| crystal | symmetry | system | method | DOS within ~0.4 eV of E_F [states/eV per atom] |
|---|---|---|---|---|
| Ta6W5Ru | Immm | - | SOGGA | 0.559 |
| YbCuAs2 | P4/nmm | Ge_{As} (8-fold site), sublattice concentration 1/16 | PBEsol | 2.134 |
| Ti5V3C2N2 | Cm | B_{C} (next to 3 Ti and 3 V), sublattice concentration 1/4 | r²SCAN | 0.523 |
| WAl12 | Im-3 | Sn_{Al}, sublattice concentration 1/24 | r²SCAN | 0.293 |
| V4Pt5Pd | P4/mmm | - | PBEsol | 0.808 |
| Y3HfNi8 | R3m | - | HSE06 | 0.445 |
| PtAu4 | I4/m | neutral Au vacancy, 30-atom cell | r²SCAN | 0.347 |
| WMoSiGe3 | Amm2 | - | PBEsol | 0.225 |